Simulation summary

rev-vdW-DF2//r2SCAN+rVV10 predicts that the removal of one surface atom as SiH4(g) on rearranged form of bare C54-TiSi2(001), after adsorbing 5.1 H per nm² (1.57 nm² cell) (remark: not checked against measurements; an upper bound) has an energy required for removal at the least strongly held site found, any ligands being taken from the surface of 1.55 eV.

RPBE//r2SCAN+rVV10 gives the removal of one surface atom as CuCl(g) on bare Cu(110) following chlorine adsorption, 1.4 × 10¹⁴ cm⁻² Cl added (0.72 nm² supercell) (remark: not checked against measurements; an upper bound) an energy required for removal at the least strongly held site found, any ligands being taken from the surface of 2.85 eV.

RPBE//r2SCAN+rVV10 gives the removal of one surface atom as AlF3(g) on bare Al(110) following fluorine adsorption, 26.7 × 10¹⁴ cm⁻² F added (0.90 nm² supercell) (remark: not checked against measurements; a rebuilt layer, which a real surface needn't reach; an upper bound) an energy required for removal at the least strongly held site found, any ligands being taken from the surface of 1.88 eV.

RPBE//r2SCAN+rVV10 gives the removal of one surface atom as Mo(g) on bare Mo(100) following fluorine adsorption, 1.3 × 10¹⁴ cm⁻² F added (0.79 nm² supercell) (remark: not checked against measurements; a rebuilt layer, which a real surface needn't reach; an upper bound; r2SCAN+rVV10's magnetism here may be an artefact) an energy required for removal at the least strongly held site found, any ligands being taken from the surface of 5.84 eV.

RPBE//r2SCAN+rVV10 gives the removal of one surface atom as SiH(g) on Si0.5Ge0.5(100)-(2×1):H surface (one H on each dimer atom) with 19.6 O per nm² then adsorbed (1.23 nm² supercell) (remark: not checked against measurements; a rebuilt layer, which a real surface needn't reach; an upper bound; one random arrangement of the alloy) an energy required for removal at the least strongly held site found, any ligands being taken from the surface of 7.07 eV.

HSE06//r2SCAN+rVV10 predicts that the removal of one surface atom as ZnF2(g) on rearranged OH-bearing amorphous InGaZnO4 surface at an adsorbed HF coverage of 3.4 nm⁻² (1.16 nm² supercell) (remark: not checked against measurements; a rebuilt layer, which a real surface needn't reach; an upper bound; one patch of a glass that a learned potential made) has an energy required for removal at the least strongly held site found, any ligands being taken from the surface of 3.46 eV.

RPBE//r2SCAN+rVV10 predicts that the removal of one surface atom as InH3(g) on initially clean InP(110) after adsorption of 8.2 H atoms per nm² (1.47 nm² supercell) (remark: not checked against measurements; an upper bound) has an energy required for removal at the least strongly held site found, any ligands being taken from the surface of 5.04 eV.

rev-vdW-DF2//r2SCAN+rVV10 predicts that the removal of one surface atom as Ni(g) on initially clean NiAl(110) after adsorption of 4.3 I atoms per nm² (0.92 nm² supercell) (remark: not checked against measurements; an upper bound) has an energy required for removal at the least strongly held site found, any ligands being taken from the surface of 5.69 eV.

RPBE//r2SCAN+rVV10 predicts that the removal of one surface atom as AlF3(g) on initially bare a-Al2O3 after replacement of 2.7 O/nm² with F (2 F per O replaced) (1.11 nm² supercell) (remark: not checked against measurements; a rebuilt layer, which a real surface needn't reach; an upper bound; one patch of a glass that a learned potential made; the slab may be too thin) has an energy required for removal at the least strongly held site found, any ligands being taken from the surface of 3.52 eV.

rev-vdW-DF2//r2SCAN+rVV10 gives the removal of one surface atom as H2O(g) on initially bare MgO(100), after adsorbing 5.7 HF per nm² (1.41 nm² cell) (remark: not checked against measurements; a rebuilt layer, which a real surface needn't reach; an upper bound) an energy required for removal at the least strongly held site found, any ligands being taken from the surface of 3.45 eV.

HSE06//r2SCAN+rVV10 gives the removal of one surface atom as AlCl3(g) on initially bare AlN(10-10), after replacing 3.2 N per nm² by 3 Cl each (0.93 nm² supercell) (remark: not checked against measurements; an upper bound) an energy required for removal at the least strongly held site found, any ligands being taken from the surface of 2.59 eV.

r2SCAN+rVV10 gives the removal of one surface atom as SiH4(g) on initially bare Si(100), with buckled dimers (p(2×2)), after adsorbing 10.2 H per nm² (1.18 nm² cell) (remark: not checked against measurements; a rebuilt layer, which a real surface needn't reach; an upper bound) an energy required for removal at the least strongly held site found, any ligands being taken from the surface of 3.90 eV.

rev-vdW-DF2//r2SCAN+rVV10 gives the removal of one surface atom as NH3(g) on surface formed by adsorbing HF on bare GaN(10-10) at an areal density of 4.1 nm⁻² (0.99 nm² supercell) (remark: not checked against measurements; an upper bound) an energy required for removal at the least strongly held site found, any ligands being taken from the surface of 5.91 eV.

RPBE//r2SCAN+rVV10 gives the removal of one surface atom as AgBr(g) on bare Ag(100) following bromine adsorption, 0.8 × 10¹⁴ cm⁻² Br added (1.33 nm² supercell) (remark: not checked against measurements; an upper bound) an energy required for removal at the least strongly held site found, any ligands being taken from the surface of 2.05 eV.

HSE06//r2SCAN+rVV10 gives the removal of one surface atom as H2O(g) on wurtzite ZnO(10-10) (initially clean) at a coverage of 3.0 HBr/nm² (1.34 nm² supercell) (remark: not checked against measurements; an upper bound) an energy required for removal at the least strongly held site found, any ligands being taken from the surface of 3.00 eV.

r2SCAN+rVV10 gives the removal of one surface atom as H2O(g) on hydroxylated rutile SnO2(110), with 4.7 terminal OH and 4.7 bridging OH per nm², after adsorbing 4.7 HCl per nm² (1.29 nm² supercell) (remark: not checked against measurements; an upper bound; sensitive to the slab's thickness) an energy required for removal at the least strongly held site found, any ligands being taken from the surface of 0.89 eV.

RPBE//r2SCAN+rVV10 gives the removal of one surface atom as GaBr3(g) on rearranged bare β-Ga2O3(010) after 2-for-1 replacement of oxygen by bromine (2.9 O replaced per nm²) (1.37 nm² supercell) (remark: not checked against measurements; a rebuilt layer, which a real surface needn't reach; an upper bound) an energy required for removal at the least strongly held site found, any ligands being taken from the surface of 1.60 eV.

r2SCAN+rVV10 gives the removal of one surface atom as TiF4(g) on pristine rutile TiO2(110) after adsorption of 5.2 HF/nm² (1.15 nm² supercell) (remark: not checked against measurements; a rebuilt layer, which a real surface needn't reach; an upper bound; sensitive to the slab's thickness) an energy required for removal at the least strongly held site found, any ligands being taken from the surface of 5.70 eV.

RPBE//r2SCAN+rVV10 gives the removal of one surface atom as SiCl4(g) on α-quartz SiO2(0001) with 9.7 geminal silanols per nm², after replacing 3.5 OH per nm² by Cl (1.44 nm² cell) (remark: not checked against measurements; an upper bound) an energy required for removal at the least strongly held site found, any ligands being taken from the surface of 5.58 eV.

HSE06//r2SCAN+rVV10 gives the removal of one surface atom as H2O(g) on surface obtained by adsorbing 1.5 HCl per nm² on the bare (111) face of bixbyite-structured Y2O3 (1.94 nm² supercell) (remark: not checked against measurements; an upper bound) an energy required for removal at the least strongly held site found, any ligands being taken from the surface of 3.18 eV.

r2SCAN+rVV10 gives the removal of one surface atom as Ge(g) on N adsorbed on clean Ge(100)-p(2×2) with tilted dimers, 12.5 atoms/nm² (1.28 nm² supercell) (remark: not checked against measurements; a rebuilt layer, which a real surface needn't reach; an upper bound) an energy required for removal at the least strongly held site found, any ligands being taken from the surface of 4.26 eV.

rev-vdW-DF2//r2SCAN+rVV10 predicts that the removal of one surface atom as PtCl2(g) on bare Pt(111) following chlorine adsorption, 11.2 × 10¹⁴ cm⁻² Cl added (0.80 nm² supercell) (remark: not checked against measurements; a rebuilt layer, which a real surface needn't reach; an upper bound) has an energy required for removal at the least strongly held site found, any ligands being taken from the surface of 2.23 eV.

rev-vdW-DF2//r2SCAN+rVV10 predicts that the removal of one surface atom as Ni(g) on initially bare Ni(100), after adsorbing 8.3 N per nm² (0.96 nm² cell) (remark: not checked against measurements; an upper bound; its electronic state is in doubt) has an energy required for removal at the least strongly held site found, any ligands being taken from the surface of 5.67 eV.

rev-vdW-DF2//r2SCAN+rVV10 predicts that the removal of one surface atom as NF3(g) on initially clean TiN(100) after adsorption of 11.2 F atoms per nm² (0.71 nm² supercell) (remark: not checked against measurements; an upper bound; the slab may be too thin) has an energy required for removal at the least strongly held site found, any ligands being taken from the surface of 12.20 eV.

r2SCAN+rVV10 gives the removal of one surface atom as HfCl4(g) on HCl/a-HfO2 at 5.0 HCl adsorbed per nm², with 6.7 OH per nm² before adsorption (1.20 nm² supercell) (remark: not checked against measurements; a rebuilt layer, which a real surface needn't reach; an upper bound; one patch of a glass that a learned potential made) an energy required for removal at the least strongly held site found, any ligands being taken from the surface of 5.19 eV.

rev-vdW-DF2//r2SCAN+rVV10 gives the removal of one surface atom as Ru(g) on initially bare Ru(0001), after adsorbing 1.3 N per nm² (0.76 nm² cell) (remark: not checked against measurements; an upper bound) an energy required for removal at the least strongly held site found, any ligands being taken from the surface of 9.20 eV.

RPBE//r2SCAN+rVV10 predicts that the removal of one surface atom as RuH(g) on initially clean RuAl(110) after adsorption of 16.0 H atoms per nm² (1.00 nm² supercell) (remark: not checked against measurements; an upper bound; r2SCAN+rVV10's magnetism here may be an artefact) has an energy required for removal at the least strongly held site found, any ligands being taken from the surface of 5.97 eV.

rev-vdW-DF2//r2SCAN+rVV10 gives the removal of one surface atom as H2O(g) on initially bare m-ZrO2(-111) after adsorption of 6.8 HBr/nm² (1.33 nm² supercell) (remark: not checked against measurements; a rebuilt layer, which a real surface needn't reach; an upper bound) an energy required for removal at the least strongly held site found, any ligands being taken from the surface of 0.99 eV.

RPBE//r2SCAN+rVV10 predicts that the removal of one surface atom as AuBr3(g) on bare Au(100) following bromine adsorption, 11.9 × 10¹⁴ cm⁻² Br added (1.34 nm² supercell) (remark: not checked against measurements; a rebuilt layer, which a real surface needn't reach; an upper bound) has an energy required for removal at the least strongly held site found, any ligands being taken from the surface of 0.28 eV.